First-principles data

Calculations on an O atom (neighbours Ga at 1.84 Å (which has 4 O), Ga at 1.92 Å (5 O), In at 2.15 Å (4 O); 5.39 Å from the defect) at an O vacancy holding one H (charge 0; as H on metal; the missing O was bonded to 3 Ga and 1 Zn; nearest metals Ga at 1.7 Å, Ga at 1.9 Å, Ga at 2.5 Å, Zn at 2.7 Å and Ga at 3.6 Å) in amorphous indium gallium zinc oxide with an atomic ratio of In:Ga:Zn = 1:4:1 with LAK on r²SCAN geometries (remark: not checked against measurements; a learned potential made the glass; it may ionize in a larger cell; this form is never the stable one in HSE06) yield a ¹⁷O isotropic hyperfine coupling constant of -90.0 MHz, a principal ¹⁷O hyperfine coupling constant of smallest magnitude of -75.0 MHz, an intermediate-magnitude principal value of the ¹⁷O hyperfine tensor of -75.0 MHz and an oxygen-17 principal hyperfine parameter A of largest magnitude of -120 MHz. With HISS, we obtain for C on O's site next to Sn on Hf's site in monoclinic HfO2 [P21/c] (on the O site with 3 Hf neighbours at a mean 2.08 Å, net spin 1 μB at charge +3 and 0 μB at charge +2) (remark: it has rearranged away from the named sites; one charge is never the lowest (negative U); such values missed their lab check) a PL FWHM (0 K, electron capture, initial charge +3) of 0.64 eV. Calculations on a shorted capacitor of polar (Pca21) Hf0.5Zr0.5O2 (001) between Ti-ended TiN(111) electrodes (8 cation planes thick, ordered alloy, rock-salt TiN strained to fit the film, single domain, polarization counted from cubic fluorite, with Si in place of all the outermost cations at its top interface, polarized away from the top interface) with RPBE on r²SCAN+rVV10 geometries (remark: not checked against measurements; an interface reacted; the film became distorted at an interface; the reference film became distorted at an interface) yield a top-interface n-type SBH change from its stoichiometric value of 0.59 eV. Calculations on the band of the O-H stretch of hydrogen-bonded OH bonded to Si (the 3rd highest in wavenumber of 3 such; one mode per cell) at the reacting site after the step O-H* + SiMe3(NC4H8) → O-SiMe2(NC4H8)* + CH4 on amorphous SiO₂ surface with 4.1 OH groups per nm² (cell area 1.5 nm²) with r²SCAN+rVV10 (remark: such values missed their lab check in r2SCAN+rVV10; one small patch, and a learned potential made the glass; the product may have lower forms) yield a harmonic normal-mode frequency of 2306 cm⁻¹ and a harmonic frequency with H replaced by D of 1715 cm⁻¹.